Compound & System & Method & Remark & Bond dissociation energy at 0 K [eV] \\
\hline
SiF2BrI → SiF2I + Br (gas phase) & - & CCSD(T)//ωB97X-D3(BJ) & not checked against measurements & 4.01 \\
the gas-phase dissociation Ni(CO)2 → Ni(CO) + CO & - & ωB97M-V//ωB97X-D3(BJ) & not checked against measurements & 1.70 \\
gas-phase dissociation YMe2(OH) → YMe(OH) + CH3 & - & B2GP-PLYP-D3(BJ)//ωB97X-D3(BJ) & not checked against measurements & 2.67 \\
WSCl4 → WSCl3 + Cl (gas phase) & - & ωB97M-V//ωB97X-D3(BJ) & not checked against measurements & 2.76 \\
RuF2(OH) → RuF(OH) + F (gas phase) & - & r2SCAN-D4//ωB97X-D3(BJ) & not checked against measurements & 3.84 \\
gas-phase dissociation Y(MeCp) → Y + MeCp & - & CCSD(T)//ωB97X-D3(BJ) & not checked against measurements; a ground state's spin is unsure; an atom's spin-orbit lowering may be too small & 4.21 \\
the gas-phase dissociation SnMeBr → SnBr + CH3 & - & CCSD(T)//ωB97X-D3(BJ) & not checked against measurements & 2.34 \\
reaction SeCl(NCO)(g) → SeCl(g) + NCO(g) & - & PBE0-D3(BJ)//ωB97X-D3(BJ) & not checked against measurements & 2.50 \\
gas-phase dissociation InMe(SH) → In(SH) + CH3 & - & ωB97M-V//ωB97X-D3(BJ) & not checked against measurements & 0.86 \\
gas-phase dissociation SiH2(NCMe) → SiH2 + MeCN & NCMe: acetonitrile & ωB97M-V//ωB97X-D3(BJ) & not checked against measurements & 0.84 \\
gas-phase dissociation La(OMe)3 → La(OMe)2 + OCH3 & - & B2GP-PLYP-D3(BJ)//ωB97X-D3(BJ) & not checked against measurements & 4.60 \\
PO2I → PO2 + I (gas phase) & - & B2GP-PLYP-D3(BJ)//ωB97X-D3(BJ) & not checked against measurements & 2.15 \\
the gas-phase dissociation Y(SH) → Y + SH & - & r2SCAN-D4//ωB97X-D3(BJ) & not checked against measurements; an atom's spin-orbit lowering may be too small & 3.62 \\
the gas-phase dissociation GaCl(NMe2) → Ga(NMe2) + Cl & - & ωB97M-V//ωB97X-D3(BJ) & not checked against measurements & 2.42 \\
reaction Zr(SH)4(g) → Zr(SH)3(g) + SH(g) & - & CCSD(T)//ωB97X-D3(BJ) & not checked against measurements & 3.82 \\
the gas-phase dissociation SnFI2 → SnFI + I & - & PBE0-D3(BJ)//ωB97X-D3(BJ) & not checked against measurements & 0.96 \\
the gas-phase dissociation Zr(OtBu)2 → Zr(OtBu) + OtBu & - & ωB97M-V//ωB97X-D3(BJ) & not checked against measurements; spin-contaminated & 5.01 \\
gas-phase dissociation PtMe2(cod) → PtMe(cod) + CH3 & cod: 1,5-cyclooctadiene & ωB97M-V//ωB97X-D3(BJ) & not checked against measurements & 3.05 \\
gas-phase dissociation Cu(OEt) → Cu + OEt & - & B2GP-PLYP-D3(BJ)//ωB97X-D3(BJ) & not checked against measurements; a structure keeps a stray imaginary mode & 2.54 \\
gas-phase dissociation AlMe2(NH3) → AlMe(NH3) + CH3 & - & PBE0-D3(BJ)//ωB97X-D3(BJ) & not checked against measurements & 2.37 \\
RhF4 → RhF3 + F (gas phase) & - & B2GP-PLYP-D3(BJ)//ωB97X-D3(BJ) & not checked against measurements & 2.72 \\
the gas-phase dissociation PH2(SMe) → PH2 + SMe & - & PBE0-D3(BJ)//ωB97X-D3(BJ) & not checked against measurements & 2.69 \\
gas-phase dissociation SiH3(CH2Ph) → SiH2(CH2Ph) + H & - & CCSD(T)//ωB97X-D3(BJ) & not checked against measurements & 3.92 \\
gas-phase dissociation n-C3F7 → C2F5 + CF2 & parent molecule: heptafluoropropyl radical & ωB97M-V//ωB97X-D3(BJ) & not checked against measurements & 2.22 \\
the gas-phase dissociation CHFClBr → CFClBr + H & - & ωB97M-V//ωB97X-D3(BJ) & not checked against measurements & 4.12 \\
IrH2 → IrH + H (gas phase) & - & CCSD(T)//ωB97X-D3(BJ) & not checked against measurements & 3.10 \\
the gas-phase dissociation Ge(O)H2 → Ge(O)H + H & - & ωB97M-V//ωB97X-D3(BJ) & not checked against measurements & 2.87 \\
MnI(CO)2 → Mn(CO)2 + I (gas phase) & - & CCSD(T)//ωB97X-D3(BJ) & not checked against measurements; spin-contaminated & 3.04 \\
SiF(NCO) → Si(NCO) + F (gas phase) & - & ωB97M-V//ωB97X-D3(BJ) & not checked against measurements & 6.39 \\
the gas-phase dissociation C2F5CN → CF3CFCN + F & parent molecule: pentafluoropropionitrile & PBE0-D3(BJ)//ωB97X-D3(BJ) & not checked against measurements & 4.30 \\
gas-phase dissociation MoOCl(NMe2) → MoOCl + NMe2 & - & B2GP-PLYP-D3(BJ)//ωB97X-D3(BJ) & not checked against measurements; a ground state's spin is unsure & 3.48 \\
gas-phase dissociation ZnCl2(NHMe2) → ZnCl2 + HNMe2 & - & B2GP-PLYP-D3(BJ)//ωB97X-D3(BJ) & not checked against measurements & 1.11 \\